At the HSE12 level, a sheet of LaFI2 (two layers, parallel, I over I) shows a calculated minimum vertical band gap of 4.086 eV. At the HSE06+D3 level, a sheet of BSe (two layers, turned 180°, Se over a hollow) shows a calculated minimum vertical band gap of 4.010 eV and a bilayer E$_{bind}$ per unit area of 0.211 J m-2.